First-principles data

| crystal | space group | case | functional | remark | result |
|---|---|---|---|---|---|
| spinel ZnGa₂O₄ | Fd3̄m | neutral Ga monovacancy, gallium chemical potential at its upper limit | r2SCAN meta-GGA | - | energy of formation 9.9 eV |
| tetragonal LaCuOS | P4/nmm | (100) face, LaCuOS-terminated, with LaCuOS beneath, from the bulk band edges | r2SCAN meta-GGA | - | CBM depth below vacuum 1.9 eV |
| MgSnO3 | R3c | interstitial Mg | HSE06 hybrid DFT | further charges may be stable | (2+/1+) double donor level above the valence band 3.98 eV; (2+/1+) double donor level below the conduction band 0.16 eV; (1+/0) donor level above the valence band 4.10 eV; donor ionization energy (1+/0) 0.04 eV |
| cubic BaGd₂O₄ | Fd3̄m | (100) face, terminated by half a layer of Ba, with 2 O beneath, from the bulk band edges | r2SCAN meta-GGA | - | VBM depth below vacuum 4.1 eV |